Within r2SCAN on HSE06 geometries, the gallium-vacancy pair (Ga(Al)–V(O)) in alpha-alumina (charge +1, spin 1/2, about C1 symmetry, nucleus: Al with 5 O at 1.78 to 1.96 Å, 2.88 Å from the atom with the most spin) (remark: this charge is never the stable one) is found to have a ²⁷Al quadrupolar coupling constant of 5.28 MHz and a net unpaired spin inside the atomic Voronoi polyhedron of 0.074 electrons.
S on N's site next to Zr on Al's site in wurtzite AlN [P63mc] (charge -1, spin 1/2, about C1 symmetry, nucleus: Al with 3 N at 1.85 to 1.87 Å and 1 S at 2.18 Å, 3.76 Å from the atom with the most spin) was studied in PBEsol on HSE06 geometries (remark: the ground state is unsure), where its ²⁷Al quadrupolar coupling constant equals 8.25 MHz and its net unpaired spin inside the atomic Voronoi polyhedron equals 0.019 electrons.